Calculated properties

| Compound | Space group | Method | Result |
|---|---|---|---|
| Ge$_{5}$Se$_{3}$S$_{3}$ | #8 | GGA-PBEsol | mean Se–neighbor distance (5 nearest neighbors) 2.693 Å; mean S–neighbor distance (5 nearest neighbors) 2.624 Å |
| ordered PbSnTe$_{0.5}$Se$_{1.5}$ | #8 | r²SCAN+rVV10 | mean Se–neighbor distance (5 nearest neighbors) 3.072 Å; mean Te–neighbor distance (5 nearest neighbors) 3.108 Å |